First-principles data

formula  symmetry  case  method  quadrupole coupling constant of ⁶⁷Zn [MHz]  net spin within the atom's Voronoi cell [electrons]
wurtzite ZnO  P63mc  Pd on Zn's site, charge +1, spin 3/2, about C3v symmetry, nucleus: Zn with 4 O at 1.95 to 2.01 Å, 3.3 Å from the atom with the most spin, mean of 6 alike  r2SCAN on HSE06 geometries  10.1  0.009